First-principles data

DD-r²SCANH predicts that ordered Hf₀.₅Zr₀.₅O₂ [I4̄m2, No. 119] ((001) in-plane biaxial strain of +1.5%, no out-of-plane cell relaxation) has a calculated E_gap of 6.51 eV.
HSE06+D3(BJ) predicts that HfZrTiTeSe5 [P1] (on the lattice of HfZrTiTeS5) has a calculated E_gap of 0.00 eV.